Simulation summary

[rev-vdW-DF2] reaction AlH(CH3)2* → AlH(CH3)* + CH3* on Al/Sc-terminated Al3Sc(111) precovered with 4.3 N(CH3)2 per nm², 1.16 nm² of surface per periodic cell (remark: this method missed its lab check on clean surfaces' barriers; the layer rearranges into a higher form than its reference, and a lower one may exist; the barrier may be far too high, as the path may not begin at the reactant's lowest pose; the surface itself rearranges): reverse Ea relative to isolated adsorbed products = 1.47 eV
[r2SCAN with HSE06 band edges] rhombohedral YOF in R-3m, Se on O's site (remark: a further charge may be stable; a charge may not be stable; the carriers may be the host's own): lower limit of the stable charge states = -4 e
[r2SCAN+rVV10] N(0.25 ML)/Pt(111) (remark: the program warned about an electronic state; the added element's arrangement is assumed): d-band center of surface-layer Pt relative to the Fermi level = -2.73 eV
[r2SCAN ΔSCF on r2SCAN+rVV10 geometries] monoclinic HfO2(001) hydroxylated to 7.6 bridged OH groups/nm², N atom (bonded to H and 2 C, and to Hf of the surface) of intact adsorbed HNMe2, surface coverage 0.95 nm⁻² (remark: its lab check passed, but had no case like this): N 1s BE (vs. E_vac of the adsorbate-free surface, one-point calibration to experiment) = 404.91 eV
[rev-vdW-DF2] Mo(PhEt)2 adsorbed on Mo(110) precovered with 4.6 H per nm², 1.75 nm² cell, PhEt: ethylbenzene (remark: this method missed its lab check on clean surfaces): adsorption energy difference from the bare surface (positive if weaker) = 0.09 eV
[r2SCAN] amorphous In-Ga-Zn oxide (In:Ga:Zn = 2:1:3), Zn atom (bonded to 4 O; 3.96 Å from the defect) at an O vacancy (charge 0; the missing O was bonded to 2 In, 1 Ga and 1 Zn; nearest metals In at 1.7 Å, Zn at 1.9 Å, Ga at 2.1 Å, In at 2.7 Å and Zn at 3.7 Å) (remark: such values missed their lab check; a learned potential made the glass): ⁶⁷Zn quadrupole coupling constant (C_Q) = 24.8 MHz, asymmetry ηQ of the quadrupole coupling tensor = 0.27
[r2SCAN+rVV10//rev-vdW-DF2] reaction Mo(cyclo[CCHCHCHCH])(Cp)* → Mo(Cp)* + cyclo[CCHCHCHCH]* on Mo/Si-terminated tetragonal MoSi2(110) (remark: this method puts whole depositions too far uphill; an adsorbate's ring lies on the surface, and has nearly left its metal): ΔE_rxn (species adsorbed separately) = 0.25 eV
[G0W0@ωB97X-D3(BJ)//ωB97X-D3(BJ)] gaseous GaMe(NiPr2), name: (diisopropylamido)(methyl)gallium (remark: not checked against measurements): vertical ionization energy from occupied level 19 (counted from the HOMO, degenerate levels as one) = 22.3 eV, vertical ionization energy from occupied level 20 (counted from the HOMO, degenerate levels as one) = 22.8 eV, vertical ionization energy from occupied level 21 (counted from the HOMO, degenerate levels as one) = 24.9 eV, vertical ionization energy from occupied level 22 (counted from the HOMO, degenerate levels as one) = 24.9 eV, vertical ionization energy from occupied level 23 (counted from the HOMO, degenerate levels as one) = 25.3 eV, vertical ionization energy from occupied level 24 (counted from the HOMO, degenerate levels as one) = 25.4 eV
[RPBE on rescaled r2SCAN geometries] Ru2Al3 in #139, B bound to the Al vacancy, B at V_Al, lowest-energy of the inequivalent Al sites, CN = 4 Ru + 1 Al, E_f of V_Al included, μ_B from α-rhombohedral B, μ_Al from pure Al (remark: not checked against measurements): E_sol (no ZPE) = 1.15 eV
[r2SCAN on HSE06 geometries] GaN, Ca–Fe defect pair (CaGa–FeGa), charge +1, spin 5/2, about Cs symmetry, nucleus: Ca with 4 N at 2.20 to 2.31 Å, part of the defect, 3.2 Å from the atom with the most spin (remark: the ground state is unsure): CQ(⁴³Ca) = -2.83 MHz, net unpaired spin inside the atomic Voronoi polyhedron = 0.036 electrons
[PBEsol (partly with r2SCAN force constants) + T-matrix and Boltzmann transport] ZnInGaO4 in #160, Sb-on-Zn substitution (SbZn), ordered cell, 1 × 10²⁰ defects per cm³, each with charge +2 and 1 unpaired spin, no phonon scattering by free carriers (remark: the same calculation in r2SCAN missed its lab check on dopants that give free carriers; the defect's scattering is probably a little low; leaves out scattering by the defect's spin or reorientation; the real, disordered material conducts heat much less well): lattice thermal conductivity perpendicular to the c axis at room temperature = 17.0 W/mK, lattice thermal conductivity along the c axis at room temperature = 12.2 W/mK
[HSE06 + transition-state theory with a kT/h prefactor] an O vacancy near the interface of Al2O3 on Al0.25Ga0.75N(0001), 2.9 Å into the amorphous Al2O3 from interface 2, the N face, (000-1), of Al0.25Ga0.75N against Al2O3, total charge +1, reaction: H in the O vacancy → the vacancy + H on a nearby anion (remark: one path at one site in one model; not checked against measurements): base-10 logarithm of the zero-point-corrected forward rate in s⁻¹ at 125 °C = -15.7, base-10 logarithm of the zero-point-corrected forward rate in s⁻¹ at 400 °C = -3.8, zero-point-corrected log10 of the reverse reaction rate in s⁻¹ at 125 °C = 8.4, zero-point-corrected log10 of the reverse reaction rate in s⁻¹ at 400 °C = 10.5